Task: estimate the r2SCAN+rVV10 result for the Mg (110) surface (P4132).
Answer: surface energy 0.80 J/m²
In the lab, Mg (P63/mmc) shows a mean surface energy of 0.79 J/m².